Computed values

Formula & Symmetry & Method & Fe 3d PDOS per atom integrated over occupied states & DOS-weighted average of E − EF over occupied Fe 3d states [eV] & Ir 5d PDOS per atom integrated over occupied states & DOS-weighted average of E − EF over occupied Ir 5d states [eV] \\
\hline
Fe7Ir & Im-3m & r2SCAN meta-GGA & 6.7 & -2.47 & 8.1 & -3.43 \\